Calculations on a (11-1)-oriented surface of monoclinic CdPbBr4 (P2/c) with r²SCAN+rVV10 yield a surface energy of 0.22 J/m².